compound	space group	functional	result
BeZn₃S₄ (beryllium zinc sulfide)	P4̄3m	PBEsol	min. optical phonon freq. at Γ (imag. as negative) 97.02 cm-1; average electronic part of the relative permittivity 5.888; long-wavelength refractive index n∞ averaged over polarisation directions 2.426; signed birefringence (nε − nω) 0.000
Be2Hg2Se3Te	Cm	PET-OMat-S (machine-learned potential)	min. optical phonon freq. at Γ (imag. as negative) 12.25 cm-1
K₂Li₂CuPdS₄	Cm	MACE-MPA-0 (machine-learned potential)	min. optical phonon freq. at Γ (imag. as negative) 25.48 cm-1
CaTa₂O₆ (calcium tantalum oxide)	C2/m	MACE-MPA-0 (machine-learned potential)	min. optical phonon freq. at Γ (imag. as negative) 104.0 cm-1